formula; symmetry; system; functional; result; experimental value
RhBiO3; Fd-3m; -; r2SCAN meta-GGA; "density 9.13 g/cm³; energy above competing phases 87 meV/atom; cohesive energy 4.24 eV/atom; states at Fermi level 0.54 per eV per atom"; -
CuWSi2; I4/mmm; -; r2SCAN meta-GGA; "density 9.64 g/cm³; energy above competing phases 381 meV/atom; cohesive energy 5.15 eV/atom; states at Fermi level 0.44 per eV per atom"; -
Co2BiYSe5; P21/m; -; r2SCAN+U+rVV10; density 6.04 g/cm³; -
Cu2SiS3; Cmc21; -; r2SCAN meta-GGA; "density 3.99 g/cm³; energy above competing phases 8 meV/atom; cohesive energy 4.10 eV/atom"; density = 3.81 g/cm³ (high-temperature form)
SrSbAs2; C2/m; -; r2SCAN+rVV10; "density 5.45 g/cm³; energy above competing phases 8 meV/atom; cohesive energy 3.41 eV/atom; states at Fermi level 0.06 per eV per atom"; -
Mn2SBr2; P-3m1; -; r2SCAN+rVV10; "density 4.47 g/cm³; cohesive energy 3.75 eV/atom"; -
BaSiBi2; P21; -; r2SCAN meta-GGA; "density 6.89 g/cm³; energy above competing phases 88 meV/atom; cohesive energy 3.33 eV/atom; states at Fermi level 0.30 per eV per atom"; -
SnGeC; P-1; -; r2SCAN meta-GGA; "density 5.06 g/cm³; energy above competing phases 52 meV/atom; cohesive energy 4.87 eV/atom; states at Fermi level 0.02 per eV per atom"; -
Cu2HfRuS5; I-4; -; r2SCAN+rVV10; "density 5.93 g/cm³; energy above competing phases 71 meV/atom; states at Fermi level 0.53 per eV per atom"; -
MnNiAc2O6; Fm-3m; -; r2SCAN+U; "density 9.10 g/cm³; energy above competing phases -47 meV/atom"; -
OsNaO3; R-3; -; r2SCAN meta-GGA; "density 6.93 g/cm³; energy above competing phases 34 meV/atom; cohesive energy 4.95 eV/atom"; -
Al2S3; C2/m; no spin; r2SCAN+rVV10; "density 2.67 g/cm³; cohesive energy 4.57 eV/atom"; "Al2S3 (P61): cohesive energy = 4.59 eV per atom (heats of formation); Al2S3 (γ, ordered-vacancy wurtzite type, trigonal): density = 2.36 g/cm³"